Computed values

Compound	Method	Remark	Result
glassy Zr0.36Ir0.26Cu0.21Ta0.17	r²SCAN	a learned potential made the glass	density ρ 11.88 g/cm³; mean coordination number (MCN) 12.1; average bond length 2.924 Å; formation energy relative to the pure elements -0.396 eV/atom
amorphous Zn70Zr30 oxide	r2SCAN+rVV10	a learned potential made the glass	density ρ 5.504 g/cm³; Young modulus 107 GPa; average number of nearest neighbors per cation 4.80; average bond length 2.038 Å; formation energy relative to the pure elements -2.35 eV/atom
Ta0.75Hf0.25Ox glass	r2SCAN+rVV10	a learned potential made the glass	density ρ 8.036 g/cm³; Young modulus 107 GPa; average number of nearest neighbors per cation 5.93; average bond length 2.011 Å; formation energy relative to the pure elements -3.19 eV/atom
glassy W0.62B0.38	r²SCAN	a learned potential made the glass	density ρ 15.94 g/cm³; mean coordination number (MCN) 11.4; average bond length 2.596 Å; formation energy relative to the pure elements 0.0321 eV/atom
Sb0.6Te0.31As0.09 glass	r2SCAN+rVV10	a learned potential made the glass	density ρ 5.999 g/cm³; Young modulus 24.6 GPa; mean coordination number (MCN) 2.92; average bond length 2.870 Å; formation energy relative to the pure elements 0.0775 eV/atom
tin zinc oxide glass (Zn/(Sn+Zn) = 0.35)	r2SCAN+rVV10	a learned potential made the glass	density ρ 6.379 g/cm³; Young modulus 119 GPa; average number of nearest neighbors per cation 5.41; average bond length 2.048 Å; formation energy relative to the pure elements -1.71 eV/atom
Al0.42Hf0.3Lu0.28Ox glass	r2SCAN+rVV10	a learned potential made the glass	density ρ 7.109 g/cm³; Young modulus 133 GPa; average number of nearest neighbors per cation 5.48; average bond length 2.041 Å; formation energy relative to the pure elements -3.54 eV/atom
HfSiOx glass (Hf:Si = 70:30)	r2SCAN+rVV10	a learned potential made the glass	density ρ 7.177 g/cm³; Young modulus 125 GPa; average number of nearest neighbors per cation 5.62; average bond length 1.999 Å; formation energy relative to the pure elements -3.48 eV/atom
amorphous Al51La34Ta15 oxide	r2SCAN+rVV10	a learned potential made the glass	density ρ 5.289 g/cm³; Young modulus 95.1 GPa; average number of nearest neighbors per cation 5.43; average bond length 2.134 Å; formation energy relative to the pure elements -3.40 eV/atom
Ge0.49Se0.22S0.18Te0.11 glass	r2SCAN+rVV10	a learned potential made the glass	density ρ 4.567 g/cm³; Young modulus 31.1 GPa; mean coordination number (MCN) 2.95; average bond length 2.480 Å; formation energy relative to the pure elements -0.101 eV/atom
indium tin oxide glass (Sn/(In+Sn) = 0.47)	r2SCAN+rVV10	a learned potential made the glass	density ρ 6.711 g/cm³; Young modulus 114 GPa; average number of nearest neighbors per cation 5.77; average bond length 2.117 Å; formation energy relative to the pure elements -1.77 eV/atom
Al0.52Lu0.4Zr0.08Ox glass	r2SCAN+rVV10	a learned potential made the glass	density ρ 6.105 g/cm³; Young modulus 135 GPa; average number of nearest neighbors per cation 5.30; average bond length 2.040 Å; formation energy relative to the pure elements -3.48 eV/atom